DFT results

- NiGaF6 (R-3): r2SCAN+U elastic constant C11 93.7 GPa, elastic constant C12 -12.6 GPa, elastic constant C13 40.6 GPa, elastic constant C33 140 GPa, elastic constant C44 71.6 GPa, elastic constant C14 -31.6 GPa
- Ag2InF6 (P4_2/mnm): r²SCAN average Bader charge of Ag 1.09 e, average Bader charge of In 2.19 e, average Bader charge of F -0.73 e
- Hf6Ni7Ga16 (Fm-3m): r²SCAN unscreened plasma frequency 2.69 eV, RMS Fermi velocity 3.56 ×10⁵ m/s, ρ_0 × λ 28.8 ×10⁻¹⁶ Ω m²
- CuAu5Bi4 (I4): r²SCAN DOS at E_F with SOC 0.47 per eV per atom